crystal, space group, theory, result
C16H14N4O6, C2/c, r2SCAN + spin-orbit coupling, valence spin splitting 0.00 meV; valence spin splitting coefficient α 0.00 eV Å; conduction spin splitting 0.00 meV; conduction spin splitting coefficient α 0.00 eV Å
C18H12BeN2O2S2, Aea2, r2SCAN + spin-orbit coupling, valence spin splitting 0.00 meV; conduction spin splitting 0.00 meV
ZnYAsO, P4/nmm, r2SCAN + spin-orbit coupling, valence spin splitting 0.00 meV; valence spin splitting coefficient α 0.00 eV Å; conduction spin splitting 0.00 meV; conduction spin splitting coefficient α 0.00 eV Å
PaLaSe4, P4/mmm, r2SCAN + spin-orbit coupling, valence spin splitting 0.00 meV; valence spin splitting coefficient α 0.00 eV Å; conduction spin splitting 0.00 meV; conduction spin splitting coefficient α 0.00 eV Å
Tl2CuRhF6, Fm-3m, r2SCAN + spin-orbit coupling, valence spin splitting 0.00 meV; valence spin splitting coefficient α 0.00 eV Å; conduction spin splitting 0.00 meV; conduction spin splitting coefficient α 0.00 eV Å
C15H16N4O, P-1, r2SCAN + spin-orbit coupling, valence spin splitting 0.00 meV; valence spin splitting coefficient α 0.00 eV Å; conduction spin splitting 0.00 meV; conduction spin splitting coefficient α 0.00 eV Å
K2NaH2IO6·4H2O, P-1, r2SCAN + spin-orbit coupling, valence spin splitting 0.00 meV; valence spin splitting coefficient α 0.00 eV Å; conduction spin splitting 0.00 meV; conduction spin splitting coefficient α 0.00 eV Å
Rb2Tl2Se3, C2/m, r2SCAN + spin-orbit coupling, valence spin splitting 0.00 meV; valence spin splitting coefficient α 0.00 eV Å; conduction spin splitting 0.00 meV; conduction spin splitting coefficient α 0.00 eV Å